Simulation summary

With transition-state theory on ωB97M-V//r²SCAN+rVV10, we obtain for tetrakis(dimethylamido)titanium adsorbed on a full inhibitor layer of bis(dimethylamino)dimethylsilane (bound by SiMe2(NMe2)2 + H* → SiC4H12N* + C2H7N; 2.1 per nm²) on OH-terminated amorphous SiO₂ (4.1 OH nm⁻²) (supercell area 1.45 nm², p_gas = 10 Pa) (remark: not checked against measurements; one patch of a glass that a learned potential made; the slab has a lower form; with estimated vibrations) a log10 of the equilibrium fractional coverage by the intact molecule, ignoring reactions (250 °C) of -8.1. Calculations on pentakis(dimethylamido)tantalum adsorbed on a full inhibitor layer of bis(dimethylamino)dimethylsilane (bound by SiMe2(NMe2)2 → SiC4H12N* + C2H6N*; 1.3 per nm²), less one molecule per cell, on W (110), bare (supercell area 1.48 nm², p_gas = 10 Pa) with transition-state theory on r²SCAN+rVV10 (remark: not checked against measurements; with estimated vibrations) yield a log10 of the equilibrium fractional coverage by the intact molecule, ignoring reactions (250 °C) of -4.8. With transition-state theory on rev-vdW-DF2//r²SCAN+rVV10, we obtain for tricarbonyl(trimethylenemethane)ruthenium adsorbed on a full inhibitor layer of methanethiol (bound by MeSH → CH3S* + ½ H2; 6.1 per nm²), less one molecule per cell, on Cu (111), bare (supercell area 1.48 nm², p_gas = 10 Pa) (remark: not checked against measurements; with estimated vibrations) a log10 of the equilibrium fractional coverage by the intact molecule, ignoring reactions (250 °C) of -7.7. With transition-state theory on HSE06-D3(BJ)//r²SCAN+rVV10, we obtain for H2O adsorbed on a full inhibitor layer of benzenethiol (bound by PhSH + NH2* → C6H5S* + NH3; 3.4 per nm²) on amorphous Si₃N₄ with surface densities of 4.3 NH₂ and 4.3 NH per nm² (supercell area 1.16 nm², p_gas = 10 Pa) (remark: r2SCAN+rVV10 missed its lab check on layers' densities and losses; one patch of a glass that a learned potential made; the slab has a lower form) a log10 of the equilibrium fractional coverage by the intact molecule, ignoring reactions (250 °C) of -9.5. With transition-state theory on rev-vdW-DF2//r²SCAN+rVV10, we obtain for tricarbonyl(trimethylenemethane)ruthenium adsorbed on a full inhibitor layer of 2,2,6,6-tetramethyl-3,5-heptanedione (enol) (bound by Hthd → C11H19O2* + ½ H2; 1.9 per nm²) on Ru (0001), bare (supercell area 1.57 nm², p_gas = 10 Pa) (remark: not checked against measurements; the adsorbed precursor has a lower state, perhaps behind a barrier; with estimated vibrations) a log10 of the equilibrium fractional coverage by the intact molecule, ignoring reactions (250 °C) of -10.0. With transition-state theory on ωB97M-V//r²SCAN+rVV10, we obtain for GeH4 adsorbed on Si(100)-2×1:Cl, with a single Cl on every dimer atom (supercell area 1.18 nm², p_gas = 10 Pa) (remark: not checked against measurements) a log10 of the equilibrium fractional coverage by the intact molecule, ignoring reactions (250 °C) of -8.3. With transition-state theory on rev-vdW-DF2//r²SCAN+rVV10, we obtain for 1-hexene adsorbed on Mo (110), bare (supercell area 1.12 nm², p_gas = 10 Pa) (remark: this method missed its lab check on desorption) a log10 of the equilibrium fractional coverage by the intact molecule, ignoring reactions (250 °C) of 0.0. With transition-state theory on ωB97M-V//r²SCAN+rVV10, we obtain for tetrakis(dimethylamido)titanium adsorbed on amorphous Al2O3 with 7.2 OH per nm² (1.11 nm² cell, gas at 10 Pa) (remark: not checked against measurements; one patch of a glass that a learned potential made; the slab has a lower form) a log10 of the equilibrium fractional coverage by the intact molecule, ignoring reactions (250 °C) of -3.3. With transition-state theory on optB88-vdW//r²SCAN+rVV10, we obtain for RuO4 adsorbed on O-terminated TiN(111) with 1 ML O on the sites of the next N layer and H on 1/3 of the O atoms (supercell area 0.93 nm², p_gas = 10 Pa) (remark: not checked against measurements; includes a rearrangement of the surface) a log10 of the equilibrium fractional coverage by the intact molecule, ignoring reactions (250 °C) of 0.0. Calculations on MoCl5 adsorbed on a full inhibitor layer of (dimethylamino)trimethylsilane (bound by SiMe3(NMe2) + H* → SiC3H9* + C2H7N; 2.5 per nm²), less one molecule per cell, on amorphous HfO2 with 6.7 OH per nm² (1.19 nm² cell, gas at 10 Pa) with transition-state theory on optB88-vdW//r²SCAN+rVV10 (remark: not checked against measurements; one patch of a glass that a learned potential made; with estimated vibrations) yield a log10 of the equilibrium fractional coverage by the intact molecule, ignoring reactions (400 °C) of -0.2. Calculations on MoCl5 adsorbed on a full inhibitor layer of pyridine (bound by pyridine → C5H4N* + H*; 3.8 per nm²) on clean C54-TiSi₂(001) surface (supercell area 1.57 nm², p_gas = 10 Pa) with transition-state theory on optB88-vdW//r²SCAN+rVV10 (remark: not checked against measurements; the slab has a lower form; with estimated vibrations) yield a log10 of the equilibrium fractional coverage by the intact molecule, ignoring reactions (400 °C) of 0.0. With transition-state theory on r²SCAN+rVV10, we obtain for H2O adsorbed on a full inhibitor layer of butanethiol (bound by BuSH + OH* → C4H9S* + H2O; 2.7 per nm²) on amorphous TiO2 with 4.1 OH per nm² (1.46 nm² cell, gas at 10 Pa) (remark: this method missed its lab check on layers' densities and losses; one patch of a glass that a learned potential made) a log10 of the equilibrium fractional coverage by the intact molecule, ignoring reactions (250 °C) of -3.8.